Computed values

formula  symmetry  method  result
Ni3 Pt1  I4/mmm  DFT (r2SCAN)  mean Bader charge on nickel atoms 0.23 e; mean Bader charge on platinum atoms -0.68 e
C1 Ge6 Ta10  P-31m  DFT (r2SCAN)  mean Bader charge on tantalum atoms 0.96 e; mean Bader charge on germanium atoms -1.27 e; mean Bader charge on carbon atoms -1.96 e
Zn4GaAl7  P-3m1  DFT (r2SCAN)  mean Bader charge on zinc atoms -0.40 e; mean Bader charge on gallium atoms -0.48 e; mean Bader charge on aluminum atoms 0.30 e
Na2 Se6 Ti1 V2  P-1  DFT (r2SCAN)  mean Bader charge on sodium atoms 0.86 e; mean Bader charge on titanium atoms 1.74 e; mean Bader charge on vanadium atoms 1.40 e; mean Bader charge on selenium atoms -1.04 e
Ca2 H8 Hf1  Imm2  DFT (r2SCAN)  mean Bader charge on calcium atoms 1.49 e; mean Bader charge on hafnium atoms 2.05 e; mean Bader charge on hydrogen atoms -0.63 e
Tl6O2Se  P31m  r2SCAN+rVV10  mean Bader charge on thallium atoms 0.53 e; mean Bader charge on oxygen atoms -1.17 e; mean Bader charge on selenium atoms -0.86 e
allabogdanite (diiron phosphide)  Pnma  DFT (r2SCAN)  mean Bader charge on iron atoms 0.40 e; mean Bader charge on phosphorus atoms -0.81 e
Ga1 In2 Sr5  Pbam  DFT (r2SCAN)  mean Bader charge on strontium atoms 1.20 e; mean Bader charge on indium atoms -1.97 e; mean Bader charge on gallium atoms -2.04 e
tetragonal yttrium niobate  -  DFT (r2SCAN)  mean Bader charge on yttrium atoms 2.31 e; mean Bader charge on niobium atoms 2.79 e; mean Bader charge on oxygen atoms -1.28 e
AgBiS2  I41/amd  DFT (r2SCAN)  mean Bader charge on silver atoms 0.47 e; mean Bader charge on bismuth atoms 1.37 e; mean Bader charge on sulfur atoms -0.92 e
Fe4 Mn1 Si2 V1  R-3m  DFT (r2SCAN)  mean Bader charge on vanadium atoms 1.07 e; mean Bader charge on manganese atoms 0.57 e; mean Bader charge on iron atoms -0.39 e; mean Bader charge on silicon atoms -0.04 e
C1 Cu1 Hf3  Cmcm  DFT (r2SCAN)  mean Bader charge on hafnium atoms 1.38 e; mean Bader charge on copper atoms -1.81 e; mean Bader charge on carbon atoms -2.32 e
Ag3Ga2Al2  C2/m  DFT (r2SCAN)  mean Bader charge on silver atoms -0.75 e; mean Bader charge on gallium atoms 0.01 e; mean Bader charge on aluminum atoms 1.11 e
Mg6 Pt5 Zn1  P2/m  DFT (r2SCAN)  mean Bader charge on magnesium atoms 1.61 e; mean Bader charge on platinum atoms -1.86 e; mean Bader charge on zinc atoms -0.36 e
B4 Ho1 Mo1  Pbam  DFT (r2SCAN)  mean Bader charge on holmium atoms 1.69 e; mean Bader charge on molybdenum atoms 0.75 e; mean Bader charge on boron atoms -0.61 e
Al5 Fe1 Y1  P4/mmm  DFT (r2SCAN)  mean Bader charge on yttrium atoms 1.32 e; mean Bader charge on iron atoms -3.42 e; mean Bader charge on aluminum atoms 0.42 e
Au14 Ni1 Sn1  Amm2  DFT (r2SCAN)  mean Bader charge on nickel atoms 0.27 e; mean Bader charge on gold atoms -0.08 e; mean Bader charge on tin atoms 0.86 e
cubic perovskite LaNiO3  -  r2SCAN+U  mean Bader charge on lanthanum atoms 2.18 e; mean Bader charge on nickel atoms 1.46 e; mean Bader charge on oxygen atoms -1.21 e
Mn1 O11 P4  P2_1/c  r2SCAN+U  mean Bader charge on manganese atoms 1.67 e; mean Bader charge on phosphorus atoms 3.87 e; mean Bader charge on oxygen atoms -1.56 e
Ba1 Cu5 La4 O12  P4/m  r2SCAN+U  mean Bader charge on barium atoms 1.58 e; mean Bader charge on lanthanum atoms 2.12 e; mean Bader charge on copper atoms 1.07 e; mean Bader charge on oxygen atoms -1.28 e
Ca3 Ir3 Mg1  Cmcm  DFT (r2SCAN)  mean Bader charge on calcium atoms 1.35 e; mean Bader charge on magnesium atoms 1.44 e; mean Bader charge on iridium atoms -1.83 e
Br4 Ge2 Hg1  Cm  r2SCAN+rVV10  mean Bader charge on mercury atoms 0.12 e; mean Bader charge on germanium atoms 0.91 e; mean Bader charge on bromine atoms -0.49 e
P1 Sb1 Se3  Pnma  r2SCAN+rVV10  mean Bader charge on antimony atoms 0.93 e; mean Bader charge on phosphorus atoms 0.45 e; mean Bader charge on selenium atoms -0.46 e
ScTe (scandium monotelluride)  P4/nmm  r2SCAN+rVV10  mean Bader charge on scandium atoms 1.47 e; mean Bader charge on tellurium atoms -1.47 e